First-principles data

orthorhombic V2WRh5 (Pbam) | r2SCAN | interband ε2 (3 eV) 25 | interband ε2 (5 eV) 8.8
monoclinic ordered Ta2.5Nb2.5Rh (C2/m) | r2SCAN | interband ε2 (3 eV) 16 | interband ε2 (5 eV) 16
orthorhombic MgCu6Ga6 (Immm) | r2SCAN | interband ε2 (0.5 eV) 132 | interband ε2 (0.75 eV) 88 | interband ε2 (1 eV) 59 | interband ε2 (1.25 eV) 42 | interband ε2 (1.5 eV) 39 | interband ε2 (2 eV) 28
ZrTi2ZnN (P4/mmm) | r2SCAN | interband ε2 (3 eV) 13 | interband ε2 (5 eV) 8.3
orthorhombic LaNi4Sn (Cmmm) | r2SCAN | interband ε2 (0.5 eV) 88 | interband ε2 (0.75 eV) 61 | interband ε2 (1 eV) 41 | interband ε2 (1.25 eV) 32 | interband ε2 (1.5 eV) 23 | interband ε2 (2 eV) 16
Y2AgZn5 (Cmcm) | r2SCAN | interband ε2 (0.5 eV) 98 | interband ε2 (0.75 eV) 78 | interband ε2 (1 eV) 53 | interband ε2 (1.25 eV) 37 | interband ε2 (1.5 eV) 21 | interband ε2 (2 eV) 12
orthorhombic Sc2Cu (Cmcm) | r2SCAN | interband ε2 (3 eV) 8.7 | interband ε2 (5 eV) 6.9
orthorhombic Y2Ru2Al (Immm) | r2SCAN | interband ε2 (3 eV) 17 | interband ε2 (5 eV) 6.3
tetragonal SrIrPdGaSn (P4/nmm) | r2SCAN | interband ε2 (3 eV) 6.8 | interband ε2 (5 eV) 5.0
trigonal YNi3As2 (P-3m1) | r2SCAN | interband ε2 (0.5 eV) 45 | interband ε2 (0.75 eV) 45 | interband ε2 (1 eV) 20 | interband ε2 (1.25 eV) 9.3 | interband ε2 (1.5 eV) 8.9 | interband ε2 (2 eV) 12
orthorhombic Sc2Mg3Ni2 (Cmmm) | r2SCAN | interband ε2 (3 eV) 11 | interband ε2 (5 eV) 3.4
monoclinic YAu8Zn2 (C2/m) | r2SCAN | interband ε2 (0.5 eV) 87 | interband ε2 (0.75 eV) 57 | interband ε2 (1 eV) 51 | interband ε2 (1.25 eV) 48 | interband ε2 (1.5 eV) 41 | interband ε2 (2 eV) 21